Calculated properties

Ge2STe (P4/mmm)
functional: SevenNet-l3i5 (machine-learned potential)
formation energy: -0.06 eV per atom

CdAl2SnO6 (P-6m2, no. 187)
functional: rev-vdW-DF2
remark: doubtful: it includes the strain energy of another functional's geometry
formation energy: -1.77 eV per atom